According to r2SCAN+D3(BJ), a sheet of Sn3S4Se2 (C2/m) (2 layers) has a CBM depth below vacuum of 5.19 eV.
At the GGA-PBEsol level, the (11-20) surface of Zn5Se3Te2 (R3m) (8.2 Å film) shows a CBM depth below vacuum of 3.67 eV.